Calculated properties

(10$\bar{1}$0)-oriented Mg$_{2}$Mn$_{2}$Al$_{4}$Mo$_{3}$O$_{16}$ surface in P6$_{3}$mc, No. 186 | r²SCAN | γ$_{surf}$ 1.62 J/m^2
gallium rhenium selenide (GaRe$_{2}$Se$_{5}$) in P$\bar{1}$, No. 2, gap: HSE06, wavelength: 1550, height: 310 | r2SCAN+rVV10 with the gap of HSE06, with independent particles | max. principal RI (λ = 1550 nm) 3.51
TiO(SeO$_{3}$) in C2/m, No. 12 | r2SCAN+D4 | net magnetic moment μ 0.00 μB per atom
Nb$_{2}$O$_{3}$N in Imm2, No. 44 | r2SCAN, from the optical spectrum | Drude plasma frequency 3.06 eV